Calculated properties

thermal ALD of Ni2Al3 on Al-terminated Ni2Al3(10-11) from Ni(CH2CHCH2)Cp, then AlH3(N(CH3)3), doses: 10 Pa for 2 s then 100 Pa for 10 s, with 5 s purges by a mean-field microkinetic model on rev-vdW-DF2 (worse than guessing on published processes) (remark: this model missed its lab check; growth from the precursor alone may be false; the model has no sink for the precursor's carbon, so any that stays limits growth; some by-products' volatility is assumed; the cycles deposit an excess of the co-reactant's metal, off the film's composition, with solid Al4C3 favoured; the co-reactant alone keeps depositing its own metal) => net Al growth per cycle (400 °C) 1.1e+07 atoms/nm², net Ni growth per cycle (400 °C) 0.33 atoms/nm²
thermal ALD of CuAl2 on Al/Cu-terminated θ-CuAl2(101) from [Cu(iPr-amd)]2, then Al(C2H5)3, doses: 10 Pa for 2 s then 100 Pa for 10 s, with 5 s purges, iPr-amd: N,N'-diisopropylacetamidinate by a mean-field microkinetic model on optB88-vdW//rev-vdW-DF2 (worse than guessing on published processes) (remark: this model missed its lab check; growth from the precursor alone may be false; the precursor already loosens a ligand as it lands; the model has no sink for the precursor's carbon, so any that stays limits growth; saturation is unsure, as dense layers rebuild the surface; unlimited, CVD-like growth from an endless supply of gas, off the film's composition, with solid AlN favoured; the amount may depend on the film's assumed reach; the co-reactant alone keeps depositing its own metal) => net Al growth per cycle (400 °C) 130 atoms/nm², net Cu growth per cycle (400 °C) 41 atoms/nm²
thermal ALD of NiAl on Al-terminated NiAl(100) from NiCp(NO), then Al(CH3)3, then H2, doses: 10 Pa for 2 s then 100 Pa for 10 s then 100 Pa for 10 s, with 5 s purges by a mean-field microkinetic model on r2SCAN+rVV10//rev-vdW-DF2 (worse than guessing on published processes) (remark: this model missed its lab check; growth from the precursor alone may be false; the precursor already loosens a ligand as it lands; the model has no sink for the precursor's carbon, so any that stays limits growth; saturation is unsure, as dense layers rebuild the surface; no growth of NiAl, with solid C favoured; that may be false, as this functional puts deposition too far uphill) => net Al growth per cycle (200 °C) 0.024 atoms/nm², net Ni growth per cycle (200 °C) 0.00 atoms/nm²